First-principles data

At the rev-vdW-DF2 level, ζ-Nb2O5 (remark: has imaginary modes) shows an energy of a I4/mmm structure above this one of 0.024 eV/atom and an energy of a C2/m structure above this one of 0.013 eV/atom.